Computed values

Crystal, Symmetry, System, Theory, Remark, Result
oxygen vacancy in amorphous gallium–zinc oxide (Ga:Zn atomic ratio 5:1), -, "sample #5 (174 atoms), Fermi level at the CBM, relative to ½O₂", HSE, a learned potential made the glass; not checked against measurements, formation energy of the most favorable site in the +2 charge state 3.41 eV; formation energy of the most favorable site in the 0 charge state 2.55 eV
wurtzite-structure AlN containing 4.17 at.% calcium and 4.17 at.% tin relative to total cations, -, "no applied stress, one SQS realization with cell contents Al₄₄Ca₂Sn₂N₄₈", r²SCAN, -, √(C33^D/ρ) 10.35 km s⁻¹
•N=Si2 center near the Si₃N₄ interface with polar GaN surfaces, -, "5.5 Å into the amorphous Si3N4 from interface 1, the Ga face, (0001), of GaN against Si3N4, total charge 0, reaction: N• + H2 → N-H + H", r²SCAN, "one path at one site in one model; the released atom ends up bonded, not free; the start is hardly a minimum; not checked against measurements", forward energy barrier 0.03 eV; ΔE_rxn -1.04 eV
InGaZnO₄ with an amorphous structure, -, "O atom (bonded to 1 Ga and 3 Zn; 3.02 Å from the defect) at interstitial H (charge -1; as H on metal; nearest metals Zn at 1.6 Å, Ga at 1.8 Å, Ga at 2.7 Å, In at 3.1 Å and Ga at 3.3 Å)", r²SCAN, such values missed their lab check; a learned potential made the glass; usually not the lowest form at this charge, ¹⁷O QCC (C_Q) -2.16 MHz; asymmetry parameter of the nuclear quadrupole interaction 0.68
"hydroxylated monoclinic HfO₂(1̄11) surface (2.3 terminal OH/nm², 2.3 bridging OH/nm²)", -, "surface O atom (bonded to 2 Hf, and to Hf of the adsorbate; 0.7 Å below the adsorbate-free surface's top heavy atom) beside the adsorbed product of the step O-H* + O-Hf(NEt2)3* → (O)2Hf(NEt2)2* + HNEt2 (earlier: Hf(NEt2)4 binds at O-H and loses NEt2 as HNEt2), surface coverage 0.76 nm⁻²", r²SCAN+rVV10, the product may have lower forms, shortest O–Hf bond 2.02 Å; length of the longest oxygen–hafnium bond 2.15 Å; O–Hf(ads) bond length 2.06 Å
*CHCHCHCC → *CCHCHCC + *H over Mo(111), -, -, harmonic transition-state theory on optB88-vdW//rev-vdW-DF2, the same calculation in rev-vdW-DF2 missed its lab check on barriers, "log10 of the forward rate coefficient in s⁻¹ at 200 °C 6.8; log10 of the forward rate coefficient in s⁻¹ at 300 °C 8.0; log10 of the forward rate coefficient in s⁻¹ at 400 °C 8.8; log10 of the reverse rate constant in s⁻¹ at 300 °C, per site at unit coverages 7.0"
the second transition state in the aqueous cleavage of the Si-Si bond of Si(SiH3)F2-SiH3 (a cluster model of silicon) by H3PO4, -, "3 further explicit waters, etchant at 1 mol/L, associative path; at this point: Si-Si breaks and 2 H transfers", ωB97M-V/SMD//B3LYP-D4, -, Wiberg bond index of the Si–Si bond to the leaving group 0.32; IAO partial charge of the central Si 1.49 e; IAO atomic charge on the departing Si atom -0.12 e
beta-trisilicon tetranitride, "P6₃/m, #176", substitutional Ti impurity at the Si site, r²SCAN, this charge state isn't settled, Bader charge of the Ti atom in charge state -2 1.70 e
"methylated amorphous SiO2 (a model of SiOCH), with 2.8 Si-CH3 and 1.4 OH per nm²", -, "reaction [C4H9O3P]H* + RuO4 → [C4H9O3P]ORuO2(OH)* at a full inhibitor layer of butylphosphonic acid (bound by BuPO3H2 + OH* → PC4H10O3* + H2O; 0.7 per nm²), 1.45 nm² cell", optB88-vdW//r²SCAN+rVV10, not checked against measurements; one patch of a glass that a learned potential made; the slab may have a lower form, energy of the transition state with respect to the separated reactants 0.57 eV; reaction barrier from the adsorbed state 1.06 eV; adsorbed-product state energy with respect to the isolated reactants -1.30 eV
gaseous TaF5(PMe3), -, -, PBE0-D3(BJ), -, "smallest Ta-F interatomic distance, central atom to ligand 1.863 Å; longest Ta-F bond length, centre to ligand 1.885 Å; central-atom-to-ligand Ta-P distance 2.705 Å; IAO charge on the central Ta 2.10 e; Bader charge of the central Ta atom 3.19 e"
an isolated pair of neutral O and Se atoms, -, lowest electronic state found, scalar-relativistic r²SCAN, -, HOMO energy at 0.45 Å -3.56 eV; HOMO energy at 0.5 Å -3.25 eV; HOMO energy at 0.6 Å -3.71 eV; HOMO energy at 0.7 Å -3.85 eV; HOMO energy at 0.8 Å -4.27 eV; HOMO energy at 0.9 Å -4.19 eV
the gas-phase dissociative electron attachment e⁻ + Ru(CO)(PMe3) → Ru(CO)⁻ + PMe3, -, -, ωB97M-V//ωB97X-D3(BJ), not checked against measurements; a ground state's spin is unsure, thermodynamic threshold (T = 0 K) 0.65 eV
amorphous-phase Ta₂O₅, -, "reaction Ta-O + H2O → Ta-OH + H-O of one molecule with one Ta-O bond, representative scissile bond of 2.07 Å, attacked Ta center 6-fold coordinated by O, departing O 3-fold by Ta, angled 106° and 106° from that bond", r²SCAN+rVV10, this method missed its lab check on reaction energies; a learned potential made the glass; other bonds change too; the search is unsure in glasses with a metal; the attacked bond doesn't fully break, reaction Gibbs energy at 25 °C and 1 bar partial pressure of each gas 1.00 eV; reaction Gibbs energy at 400 °C and 1 bar partial pressure of each gas 1.66 eV; reaction Gibbs energy at 900 °C and 1 bar partial pressure of each gas 2.50 eV
hydrogen-terminated silicon (100)-(2×1) with one hydrogen atom at each end of every dimer, -, "band of the rock of CH3 bonded to N (mixed with the rock of CH3 bonded to C; the lower in wavenumber of 2 such; 5 modes per cell) at the reacting site after the step Si-H* + Hf(NEtMe)4 → Si-Hf(NEtMe)3* + HNEtMe, in-plane cell area of 1.2 nm²", rev-vdW-DF2, not checked against measurements; the product may have lower forms, per-cell infrared absorption intensity for light polarized normal to the surface 5.3 km/mol
an isolated pair of neutral C and Cs atoms, -, "lowest electronic state found, relative to the separate atoms", scalar-relativistic MP2, not checked against measurements, two-body interaction energy at 1 Å separation 70.08 eV; two-body interaction energy at 1.1 Å separation 44.95 eV; two-body interaction energy at 1.2 Å separation 28.52 eV; two-body interaction energy at 1.3 Å separation 17.98 eV; two-body interaction energy at 1.4 Å separation 11.27 eV; two-body interaction energy at 1.5 Å separation 6.998 eV
hafnon (hafnium(IV) silicate), -, "substitutional Cu impurity at the Hf site, lowest-energy configuration for each charge state", HSE, the supercell may bias an open shell's anisotropy; not checked against measurements, "gradient of formation energy against tensile biaxial strain, (001) plane, charge -1, p-type limit (EF at VBM) 121 meV/%; dE_f/dε for uniaxial stress ∥ [100] (ε > 0 in tension, q = -1, EF = E_VBM, min. over orientations) 45 meV/%; max. dE_f/dε over orientations (uniaxial stress ∥ [100], tensile ε > 0, q = -1, EF = E_VBM) 70 meV/%"
N dangling bond (backed by three Ga) near the interface of HfO₂ on GaN(0001), -, "1.1 Å into the GaN from interface 2, the N face, (000-1), of GaN against HfO2, total charge 0, reaction: N• + H2 → N-H + H", r²SCAN+rVV10, "one path at one site in one model; the released atom ends up bonded, not free; not checked against measurements", "Ea,rev 0.95 eV"
gas-phase reaction SiBr3N(CH3)2 → SiBr3NCH3 + CH3, -, -, ωB97M(2)//PBE0-D3(BJ), -, reaction enthalpy ΔrH at T = 298 K 371.0 kJ mol⁻¹
an N vacancy near the interface of Si4O5N2 on Si(001), -, "3.7 Å into the amorphous Si4O5N2 from interface 2, at a site bonded to 3 Si", HSE, one site in one model; one charge is only metastable; the defect moves or rebonds away from this site; this method missed its lab check, "energy of the +1/0 charge transition level above the valence-band maximum of silicon 1.88 eV; EC − Et (+1/0, Si) -0.75 eV; (+1/0) charge transition level above the VBM of amorphous Si₄O₅N₂ 4.21 eV; depth of the (+1/0) defect level below the conduction band edge of amorphous Si₄O₅N₂ 1.79 eV; energy of the +1/-1 charge transition level above the valence-band maximum of silicon 1.36 eV; EC − Et (+1/-1, Si) -0.23 eV"
In-Ga-O in the amorphous phase (In:Ga at. ratio 3:1), -, "H atom (of a hydroxyl; nearest O at 0.989 and 1.89 Å; its O has Ga at 2.12 Å (which has 5 O), In at 2.23 Å (5 O), In at 2.25 Å (5 O)) at interstitial H (charge +1; as a hydroxyl; nearest metals In at 2.4 Å, Ga at 2.6 Å, In at 2.7 Å, In at 2.9 Å and Ga at 3.2 Å)", r²SCAN, "such values missed their lab check, which had only other elements; a learned potential made the glass", ²H quadrupole coupling constant C_Q 0.229 MHz; asymmetry parameter of the nuclear quadrupole interaction 0.03
In-Ga-O in the amorphous phase (In:Ga at. ratio 1:5), -, "Ga atom (bonded to 5 O at 1.85 to 2.19 Å), quenched, defect-free, sample ID 1", r²SCAN, such values missed their lab check; a learned potential made the glass, ⁷¹Ga NMR quadrupolar coupling parameter C_Q 12.4 MHz; asymmetry parameter of the nuclear quadrupole interaction 0.85
gaseous methyl isocyanide (CNMe), -, "N atom (bonded to 2 C), isolated molecular species", r²SCAN ΔSCF on r²SCAN+rVV10 geometries, -, binding energy Eb of the nitrogen 1s level with respect to the vacuum level on a scale anchored to one measured peak 406.64 eV; N 1s BE shift from N with 3 bonded H neighbors in NH₃ vapor 1.12 eV; initial-state term of ΔEB(N 1s) relative to N attached to 3 H in NH₃ gas 1.69 eV; screening contribution to the N 1s binding energy shift with respect to N bound to 3 H atoms in gaseous NH₃ -0.57 eV
180° domain wall on (100) in tetragonal BaTiO₃ containing an O vacancy, -, "a and b locked to those of SrTiO₃, defect with q = +2 at (0, 0.5, 0.5) (non-polar parent cell, fractional), A_wall = 65 Å² per defect, flat-wall switching path", LDA on r²SCAN+rVV10 geometries, not checked against measurements; may not be converged with the cell's length, pristine-wall migration barrier for the same area of wall 0.350 eV
the reaction CH2CH* + O* → C2H2* + OH* on Ru(10-15), -, -, RPBE//rev-vdW-DF2, not checked against measurements, "surface reaction energy ΔE, each adsorbate in its own cell -0.27 eV"
rock-salt TiC, Fm-3m, Cu on Ti's site, GGA-PBEsol, not checked against measurements, "relaxation volume -0.9 Å3; dE_f/dε for biaxial strain in the (001) plane, tension positive 22 meV/%; strain derivative of the defect formation energy under uniaxial tension along [100] 9 meV/%"
ZnO:F (P6₃mc) with [F] = 5.9×10²⁰ cm⁻³ (1.39% of O sites), -, "periodic dopants in charge state q = 0, undoped lattice parameters from r2SCAN, w/o SOC", TASK on r²SCAN geometries, not checked against measurements, "electron–dopant coupling strength (RMS matrix element × cell volume, Δk = 0.40 Å⁻¹, 0.54 eV from the CB edge) 82 eV Å³"
the gas-phase dissociative ionization e⁻ + AlMePh → AlPh + CH3⁺ + 2 e⁻, -, -, r²SCAN-D4//ωB97X-D3(BJ), not checked against measurements, thermodynamic threshold (T = 0 K) 12.17 eV
Rh(111) (clean surface), -, "Cl atom (bonded to Ti, and to Rh of the surface; one of 2 alike) of intact adsorbed TiCl4, surface coverage 1.01 nm⁻²", r²SCAN ΔSCF on r²SCAN+rVV10 geometries, not checked against measurements, "Cl 2p3/2 core-electron binding energy shift (ΔCEBE) relative to Cl bound to Ti in an isolated TiCl₄ molecule once the adsorbate-free substrate's work function is added -2.51 eV; initial-state component of the Cl 2p3/2 binding energy shift with respect to Cl bound to Ti in gaseous TiCl₄, vacuum-referenced by adding the adsorbate-free surface's work function -0.09 eV; final-state relaxation contribution to the Cl 2p3/2 chemical shift from chlorine bonded to titanium in the free TiCl₄ molecule, vacuum-referenced by adding the adsorbate-free surface's work function -2.42 eV"
Sc, P63/mmc, slip by 1/3[-12-10] on (10-11), r²SCAN, not checked against measurements, "unstable stacking fault energy γ_usf with relaxation only normal to the slip plane 544 mJ/m²; fraction of the full slip at which the generalized stacking fault energy peaks, relaxed only along the normal 0.5; maximum restoring stress, relaxation along the plane normal only 5.68 GPa"
amorphous In-Ga-Zn oxide (In:Ga:Zn = 3:1:2), -, "In atom (bonded to 6 O; 3.31 Å from the defect) at interstitial H (charge -1; as H on metal; nearest metals Zn at 1.6 Å, In at 2.1 Å, Zn at 2.6 Å, Zn at 2.7 Å and Zn at 3.1 Å)", LAK on r²SCAN geometries, "such values missed their lab check, which had only other elements; a learned potential made the glass; usually not the lowest form at this charge", ¹¹⁵In quadrupole coupling C_Q (eQV_zz/h) -221 MHz
4-layer stack of InSe in AbbA BccB CaaC AbbA stacking, -, "stacking notation starts at the bottom, capitals mark anions", rev-vdW-DF2, not checked against measurements, distance between neighboring atomic planes at the interface of layers 1 and 2 from the bottom 3.010 Å; distance between neighboring atomic planes at the interface of layers 2 and 3 from the bottom 3.006 Å; distance between neighboring atomic planes at the interface of layers 3 and 4 from the bottom 3.011 Å
B–O bond scission by F⁻(aq) in the B(OH)F–OSi(OH)₃ cluster model of borosilicate glass, -, "associative pathway, 3 additional explicit waters, etchant concentration 1 mol/L", PBE0-D3(BJ)/SMD//B3LYP-D4, "this method missed its lab check; no saddle was found, so a constrained structure stands in for it", "ΔG_TS2 relative to the free reactants (B-O breaking, T = 25 °C) 60.9 kJ mol⁻¹"